Computed values

| crystal | symmetry | system | functional | formation energy of a close antisite pair [eV] |
|---|---|---|---|---|
| monoclinic wolframite-type CuWO4 | P2/c | Cu and W on each other's sites, charge: 0 | DFT-r2SCAN | 3.13 |
| cubic iron monogermanide | - | Fe_Ge + Ge_Fe antisite pair, charge: 0 | DFT-r2SCAN | 2.01 |